Q: What does LDA give for Ti2NbIn (Fm-3m)?
A: The D(E) averaged from about 0.2 eV below to about 0.2 eV above E_F is 0.853 states/eV per atom and the mean Fermi velocity ⟨v_F⟩ is 3.643 10⁵ m/s.

Q: What does HSE06+D3(BJ) give for trigonal Zr3SeTe5 (P3m1, trigonal) (-1.6% biaxial strain in the (0001) plane)?
A: The D(E) averaged from about 0.2 eV below to about 0.2 eV above E_F is 0.214 states/eV per atom, the strain energy E_s is 4.696 meV/atom and the average of the two in-plane principal stresses (tension taken as positive) is -1.572 GPa.

Q: What does r²SCAN give for rhombohedral ErAgTe2 (R-3m, rhombohedral) (remark: doubtful: the cell isn't fully relaxed)?
A: The D(E) averaged from about 0.2 eV below to about 0.2 eV above E_F is 1.163 states/eV per atom, the mean Fermi velocity ⟨v_F⟩ is 0.437 10⁵ m/s, the spin polarization near E_F is -92.38 % and the maximum site-projected spin moment is 2.822 μ_B.

Task: estimate the HSE06 result for CsCl-type FeCo (+2.4% biaxial strain in the (110) plane, other dimensions held).
Answer: D(E) averaged from about 0.2 eV below to about 0.2 eV above E_F 0.124 states/eV per atom, spin polarization near E_F 90.99 %, maximum site-projected spin moment 3.365 μ_B, strain energy E_s 17.23 meV/atom and average of the two in-plane principal stresses (tension taken as positive) 9.289 GPa
In the lab, unstrained FeCo (Pm-3m) shows an ordered moment of 2.9 μB (for Fe, ordered alloy, neutron diffraction and magnetometer).